With HSE06, we obtain for a vacancy of Hf in monoclinic HfO2 (space group P21/c) (charge -3, spin 1/2, about C1 symmetry, nucleus: Hf with 7 O at 2.03 to 2.28 Å, 2.05 Å from the atom with the most spin) (remark: this charge is never the stable one; the isotropic part lacks core polarization) a smallest-magnitude principal value of the ¹⁷⁷Hf hyperfine tensor of -18.2 MHz, a principal component of A(¹⁷⁷Hf) with the second-largest magnitude of -21.8 MHz and a largest-magnitude principal value of the ¹⁷⁷Hf hyperfine tensor of -22.7 MHz. With optB88-vdW//rev-vdW-DF2, we obtain for CH3CH(CH3)O ligand detachment from Ti(CH3CH(CH3)O)(NH3)* to give Ti(NH3)* and CH3CH(CH3)O* on the N/Ti termination of TiN(100) (remark: the same calculation in rev-vdW-DF2 missed its lab check; the top lies below the separated reactants or products) a forward barrier E_a,fwd, referenced to the adsorbed reactant of 1.06 eV. Calculations on the gas-phase reaction VCl3(SH) → VCl3 + SH with a collision-limit estimate on r2SCAN-D4//PBE0-D3(BJ) (remark: not checked against measurements) yield an upper-limit estimate of log10(k_∞ / s⁻¹) at T = 200 °C of -10.8, an upper-limit estimate of log10(k_∞ / s⁻¹) at T = 300 °C of -5.9 and an upper-limit estimate of log10(k_∞ / s⁻¹) at T = 400 °C of -2.5. Calculations on a Ga atom (bonded to 5 O at 1.84 to 2.29 Å) in InGaZnO4 in a low-density amorphous state at 5.24 g/cm³ (non-defective cell, melt-quench realization 3) with HSE06 on r2SCAN geometries (remark: such values missed their lab check; a learned potential made the glass) yield a ⁷¹Ga quadrupole coupling constant (C_Q) of -8.8 MHz. With one-shot HSE06 on r2SCAN+rVV10 orbitals and geometries, we obtain for a free-standing (100) film of 6 cation layers cut from β (C2/m) Ga2O3 (indexed on a 12.2 × 3.0 × 5.8 Å cell, 2×1 cell, with 2 NH3 taken up on each face per 35 Å² cell) (remark: not checked against measurements) a surface energy σ (mean of both faces, relative to the crystal and free NH3 at 0 K) of 0.11 J m-2, an energy relative to the bulk β (C2/m) phase and free NH3 at 0 K of 19.9 meV per cation and an energy of adsorption on the initially bare film, per NH3 (negative when energetically favoured) of -0.474 eV. Calculations on the reaction Al(C2H5)2(acac)* → Al(C2H5)(acac)* + C2H5* on Al/Ni-terminated NiAl(110) (acac: acetylacetonate) with harmonic transition-state theory on r2SCAN+rVV10//rev-vdW-DF2 (remark: the same calculation in rev-vdW-DF2 missed its lab check on barriers) yield a log₁₀ of the forward rate constant k_f (s⁻¹) at 200 °C of 4.1, a log₁₀ of the forward rate constant k_f (s⁻¹) at 300 °C of 5.5, a log₁₀ of the forward rate constant k_f (s⁻¹) at 400 °C of 6.4, a 300 °C reverse rate constant per site at unit coverages, log10(k/s⁻¹) of 3.1 and a log₁₀ of the surface reaction probability per collision from the gas phase at 300 °C of -3.8. With LAK on r2SCAN geometries, we obtain for SiC (polytype 3C, space group F-43m, dopant B, C-site dopant occupancy 6.25%, concentration 3.0×10²¹ cm⁻³) (periodically repeated neutral dopants, lattice constants fixed at the undoped r2SCAN values, no SOC) (remark: the same calculation in HSE06 missed its lab check; the mass is rough, as the band is strongly mixed) a m*_h,opt of 0.732 m_e and an unscreened Drude plasma energy of 2.39 eV. With RPBE//r2SCAN+rVV10, we obtain for the removal of one surface atom as SiH4(g) on originally adsorbate-free Si(100) with buckled dimer rows in p(2×2) order, with 8.5 H nm⁻² added by adsorption (1.18 nm² supercell) (remark: not checked against measurements; a rebuilt layer, which a real surface needn't reach; an upper bound) a ΔE_removal at the most favorable site found, with any ligands drawn from the surface of 3.54 eV. With r2SCAN+rVV10, we obtain for one In atom on free-standing monolayer 1H-MoSe2 with a vacancy of one Mo and three of its Se neighbours (cut from the upper face) (where it lands from above, in a periodic sheet of 77 atoms) an energy of the highest occupied state referenced to the atom-side vacuum level of -5.11 eV and a lowest unoccupied eigenvalue aligned to the electrostatic vacuum potential on the atom's side of -4.55 eV. With optB88-vdW//r2SCAN+rVV10, we obtain for tetrakis(dimethylamido)hafnium adsorbed on a full inhibitor layer of butylamine (bound by BuNH2 → C4H11N*; 1.7 per nm²), less one molecule per cell, on amorphous Si3N4 surface with 4.3 NH2 nm⁻² and 4.3 NH nm⁻² (surface cell area 1.16 nm²) (remark: not checked against measurements; one patch of a glass that a learned potential made; the slab has a lower form) an adsorption energy for molecular (undissociated) adsorption, negative if favorable of -1.64 eV. With HSE06, we obtain for Ir at an interstitial site in wurtzite GaN (net magnetization 1 μB (q = 0), 0 μB (q = -1)) (remark: from an extrapolated curve; such barriers missed their lab check, and real ones can be far lower) a ΔE_b for hole capture, q = -1 (classical, from potential energy curves along the configuration coordinate) of 2.06 eV. Calculations on P21/c ZrO2 with 3.12% of the cations replaced by Sr and 3.12% by W (σ = 0, single SQS configuration, Zr30SrWO64) with r2SCAN+rVV10 yield an effective coordination number of Sr of 6.8, an average bond distance of Sr to its bonded neighbors of 2.375 angstrom, an effective coordination number of Zr of 6.7, an average bond distance of Zr to its bonded neighbors of 2.142 angstrom, an effective coordination number of W of 6.3 and an average bond distance of W to its bonded neighbors of 1.974 angstrom. Calculations on Al,Ti-codoped m-HfO2 (P21/c), 6.25% Al and 3.12% Ti per cation site, compensating V_O on 1.56% of O sites (σ = 0, single SQS configuration, Hf29Al2TiO63) with PBEsol (remark: not checked against measurements) yield an average high-frequency dielectric constant ε_∞ of 4.90. Calculations on the gas-phase ligand exchange Ru(Me-amd)2(CO)2 + BH3 → RuH(Me-amd)(CO)2 + BH2N(C(CH3)(NCH3))(CH3) (Me-amd: N,N'-dimethylacetamidinate) with transition-state theory with Eckart tunneling on ωB97M-V//ωB97X-D3(BJ) (remark: not checked against measurements; in ωB97M-V at 300 °C it's limited by collisions, so only an upper bound; overstated, as the saddle lies below the reactants; the pair may be trapped as a complex) yield a common logarithm of the limiting high-pressure reaction probability per collision at 100 °C of 0.0, a common logarithm of the limiting high-pressure reaction probability per collision at 200 °C of 0.0, a common logarithm of the limiting high-pressure reaction probability per collision at 300 °C of -0.1 and a common logarithm of the limiting high-pressure reaction probability per collision at 400 °C of -0.4. With rev-vdW-DF2, we obtain for CH2NH2 adsorbed on Si-terminated IrSi(011) (axes b < a < c) a d(C_ads–Ir_surf), shortest of 2.14 angstrom, a d(N_ads–Si_surf), shortest of 1.92 angstrom, a C–H bond distance in the adsorbate of 1.10 angstrom, a C–N bond distance in the adsorbate of 1.52 angstrom and a N–H bond distance in the adsorbate of 1.03 angstrom. Calculations on a N atom occupying an O lattice site next to an As atom occupying a Si lattice site in low quartz (O2Si) (charge 0, atom: N with 1 As at 1.66 Å and 1 Si at 1.67 Å, part of the defect) with PBEsol ΔSCF on r2SCAN geometries (remark: such values missed their lab check) yield a N 1s binding energy minus that of nitrogen substituting for oxygen in charge state -1 of 2.83 eV.